First-principles data

With DFT-LDA, we obtain for the ZnCd3S2Se2 (010) surface [Cm] (6.2 Å film) a theoretical Eg^dir of 2.125 eV. Calculations on a Ge_{Ga} center in Al2GaN3 [P6_3mc] (1 in 8) with RPBE+D3 (remark: doubtful: it includes the strain energy of another functional's geometry) yield a ΔE_sub of 2.33 eV. Calculations on a neutral Li_{P} center in Li2KPS4 [I-42m] (32-atom cell) with r2SCAN meta-GGA yield a theoretical largest energy gap near the Fermi level of 2.335 eV and a theoretical E_LUMO − E_HOMO of 2.335 eV. With PBE+D4, we obtain for a neutral Zn_{Mg} center in Zn3MgS2Se2 [P3m1] (32-atom cell, from the pure elements) (remark: doubtful: the cell isn't fully relaxed) a formation enthalpy of 1.12 eV. Calculations on HgCdTe2 [P3m1] with Stillinger-Weber (force field) yield an average volume per atom of 33.8 Å³/atom. With DFT (PBE), we obtain for PbLiOI [C2/m] (remark: without LO-TO splitting) a highest Γ-point phonon frequency of 569 cm-1. Calculations on Mo2W2S7Se [P3m1] with SevenNet-0+D3(BJ) (machine-learned potential) yield a G_Hill of 27.59 GPa, a polycrystalline Young's modulus (Hill) of 71.89 GPa, an elastic constant C11 of 187.3 GPa, an elastic constant C12 of 96.38 GPa, an elastic constant C13 of 13.14 GPa and an elastic constant C33 of 57.76 GPa. With r2SCAN meta-GGA, we obtain for the CuNiCo (110) surface [I4mm] (3.5 Å film) (remark: doubtful: it includes the strain energy of another functional's geometry) a surface formation energy of 2.15 J/m².